Calculated properties

crystal	space group	system	method	result	expt.
Ni4B3	Pnma	-	r2SCAN meta-GGA	calculated density 7.72 g/cm^3; E_hull (compound itself excluded from the hull) -19 meV atom⁻¹; cohesive energy per atom 5.59 eV/atom; electronic DOS g(EF) 0.39 per eV per atom	density = 7.55 g/cm³ (o-Ni4B3, orthorhombic)
Ta₁₁CrGe₂₄	C222, #21	-	r2SCAN meta-GGA	calculated density 10.94 g/cm^3; E_hull (compound itself excluded from the hull) 45 meV atom⁻¹; cohesive energy per atom 5.27 eV/atom; electronic DOS g(EF) 0.38 per eV per atom	-
Hg3Pt2Ir3Te6	Cmcm	-	r2SCAN meta-GGA	calculated density 11.53 g/cm^3; E_hull (compound itself excluded from the hull) 80 meV atom⁻¹; cohesive energy per atom 3.63 eV/atom; electronic DOS g(EF) 0.27 per eV per atom	-
Ni9Zn2Al7	P-31m	-	r2SCAN meta-GGA	calculated density 6.69 g/cm^3; E_hull (compound itself excluded from the hull) 3 meV atom⁻¹; cohesive energy per atom 4.46 eV/atom; electronic DOS g(EF) 0.43 per eV per atom	-
kesterite-type Cu₂ZnSiS₄	-	-	r2SCAN meta-GGA	calculated density 4.04 g/cm^3; E_hull (compound itself excluded from the hull) -18 meV atom⁻¹; cohesive energy per atom 3.89 eV/atom	Cu2ZnSiS4 (orthorhombic wurtz-stannite, Pmn21): density = 3.97 g/cm³ (calculated from X-ray cell)
LuBi2O4Cl	P4/mmm	-	r2SCAN+U	calculated density 8.76 g/cm^3; E_hull (compound itself excluded from the hull) -56 meV atom⁻¹	-
K₅Au₃Hf₄O₁₂	C2/m, #12	-	r2SCAN meta-GGA	calculated density 7.63 g/cm^3; E_hull (compound itself excluded from the hull) 75 meV atom⁻¹; cohesive energy per atom 5.51 eV/atom	-
ScAg₃In₂	P6̄2m, #189	-	r2SCAN meta-GGA	calculated density 8.32 g/cm^3; E_hull (compound itself excluded from the hull) 148 meV atom⁻¹; cohesive energy per atom 3.01 eV/atom; electronic DOS g(EF) 0.50 per eV per atom	-
CoSc₉Al₂Ta₃Nb₉O₄₈	P1, #1	-	r2SCAN meta-GGA	calculated density 5.43 g/cm^3; E_hull (compound itself excluded from the hull) 24 meV atom⁻¹; cohesive energy per atom 6.93 eV/atom	-
Ti₃WGe₄Sb₄	P4mm, #99	-	r2SCAN meta-GGA	calculated density 8.25 g/cm^3; E_hull (compound itself excluded from the hull) 41 meV atom⁻¹; cohesive energy per atom 4.28 eV/atom; electronic DOS g(EF) 0.35 per eV per atom	-
Ti₉Nb₃Sn₃C₈As₃	Pm, #6	-	DFT (PBEsol)	calculated density 6.43 g/cm^3; E_hull (compound itself excluded from the hull) 52 meV atom⁻¹; electronic DOS g(EF) 0.45 per eV per atom	-
Ni₃Nb₇O₂₀	Cm, #8	-	r2SCAN meta-GGA	calculated density 5.59 g/cm^3; cohesive energy per atom 6.41 eV/atom; electronic DOS g(EF) 0.084 per eV per atom	-
Ag2CuAsS4	Pmn21	-	r2SCAN meta-GGA	calculated density 4.79 g/cm^3; E_hull (compound itself excluded from the hull) 25 meV atom⁻¹; cohesive energy per atom 3.22 eV/atom	-
NbO(PO₄)	P2₁/c, #14	-	r2SCAN meta-GGA	calculated density 3.31 g/cm^3; E_hull (compound itself excluded from the hull) -40 meV atom⁻¹; cohesive energy per atom 6.13 eV/atom	-
LiInHf₂S₆	I4₁/amd, #141	-	r2SCAN+rVV10	calculated density 5.09 g/cm^3; E_hull (compound itself excluded from the hull) 25 meV atom⁻¹; cohesive energy per atom 5.12 eV/atom	-
Cs2Au	P42/mnm	-	r2SCANh	calculated density 3.85 g/cm^3; E_hull (compound itself excluded from the hull) 35 meV atom⁻¹	-
NbV2Re6N6	P63/mmc	-	r2SCAN meta-GGA	calculated density 14.62 g/cm^3; E_hull (compound itself excluded from the hull) 33 meV atom⁻¹; cohesive energy per atom 6.57 eV/atom; electronic DOS g(EF) 0.24 per eV per atom	-
CdCN₂	R3̄m, #166	-	r2SCAN+rVV10	calculated density 4.86 g/cm^3; E_hull (compound itself excluded from the hull) -27 meV atom⁻¹; cohesive energy per atom 4.71 eV/atom	-
Ni₃GeSe₂	P6₃/mmc, #194	-	r2SCAN meta-GGA	calculated density 6.79 g/cm^3; E_hull (compound itself excluded from the hull) 107 meV atom⁻¹; cohesive energy per atom 4.04 eV/atom; electronic DOS g(EF) 0.70 per eV per atom	-
zinc-blende AgI	-	-	r2SCAN+rVV10	calculated density 5.63 g/cm^3; E_hull (compound itself excluded from the hull) 22 meV atom⁻¹; cohesive energy per atom 2.56 eV/atom	density = 5.67 g/cm³ (miersite, calculated from X-ray cell); AgI (phase not stated): cohesive energy = 453.23 kJ/mol (enthalpy of atomisation at 298.15 K)
Au₂AlGe₃As	Pmma, #51	-	r2SCAN meta-GGA	calculated density 7.89 g/cm^3; E_hull (compound itself excluded from the hull) 85 meV atom⁻¹; cohesive energy per atom 3.67 eV/atom; electronic DOS g(EF) 0.15 per eV per atom	-
Li₃MgMnAl₃O₈	R3̄m, #166	-	r2SCAN+U	calculated density 3.68 g/cm^3; E_hull (compound itself excluded from the hull) 47 meV atom⁻¹	-
Mo₄SiB₄	C2, #5	no spin	r2SCAN meta-GGA	calculated density 8.01 g/cm^3; cohesive energy per atom 6.18 eV/atom; electronic DOS g(EF) 0.331 per eV per atom	-
La₄Ni₃O₁₀	Cmce, #64	-	r2SCAN meta-GGA	calculated density 7.15 g/cm^3; E_hull (compound itself excluded from the hull) -2 meV atom⁻¹; cohesive energy per atom 6.11 eV/atom; electronic DOS g(EF) 0.11 per eV per atom	La4Ni3O10 (Fmmm): density = 7.16 g/cm³ (powder, 298 K, from literature cell parameters, X-ray density)